Calculations on a polar Pca2_1 Hf0.5Zr0.5O2(001) slab between the Ti faces of two TiN(111) electrodes shorted together (8 cation planes, ordered alloy model, TiN in the rock-salt structure strained to fit the film, abrupt interfaces with a single polar domain, P counted from cubic fluorite, top-interface first electrode plane with its metal swapped for Nb, polarized toward the top interface) with r2SCAN+rVV10 (remark: not checked against measurements) yield an out-of-plane polarization at the film center normalized to the bulk value of 113 %.

Calculations on a tetragonal P4mm BaTiO3(001) ferroelectric capacitor with Pt(001) electrodes under short-circuit boundary conditions (17 cation planes, BaO-terminated, fcc Pt strained to the film, abrupt single-domain model, Pb in place of all the outermost cations at the top interface, polarized toward the top interface) with r2SCAN+rVV10 (remark: not checked against measurements) yield an out-of-plane polarization at the film center normalized to the bulk value of 96 %.